ScAg5 (space group C2/m); PBEsol; elastic Debye temperature 246.5 K
KZnSbBr2Cl4 (space group C2, No. 5); SCAN+rVV10; mean electron effective mass 1.21 m_e
Sc5Co4Pd (space group P4/mmm, No. 123), biaxial ε∥ = -3%, (001) plane; PBEsol; density of states within about 0.2 eV of the Fermi level 0.385 states/eV per atom; mean in-plane stress, positive in tension -7.078 GPa
K2NaYCl6 (space group R-3), +3% biaxial strain in the (0001) plane; r2SCAN; volume 30 Å³/atom
Sc2ZrNiCu2Al3 (space group Amm2, No. 38), biaxial ε∥ = +0.75%, (100) plane; PBEsol; volume 16 Å³/atom
Zr2InC MAX phase; PBEsol; volume 18 Å³/atom
RbAsH4 (space group C2, No. 5); AFQMC; cohesive energy 2.167 eV/atom
pyrochlore La2Sn2O7, ε_[110] = +1.5%, uniaxial; HSEsol; calculated smallest direct gap 4.261 eV; vs expt.: unstrained La2Sn2O7 (cubic, Fd-3m): optical gap 3.93 eV (hydrothermal powder, 13 nm crystallites, from absorption edge, UV-vis diffuse reflectance)
SnTiF6 (space group Fm-3m, No. 225); LDA; calculated smallest direct gap 2.676 eV
CuBSSe (space group Cc), +1.6% biaxial strain in the (100) plane; mBJ; median energy of the optical transitions 6.088 eV
Ca2GeS4 (space group P2_1/m, No. 11); HSE06; calculated smallest direct gap 3.383 eV
TiNb2 (space group Cmcm, No. 63), (100) plane strained biaxially by +2%, remaining dimensions unchanged; SevenNet-l3i5 (machine-learned potential); energy relative to the unstrained cell 12.78 meV/atom; mean in-plane stress, positive in tension 5.526 GPa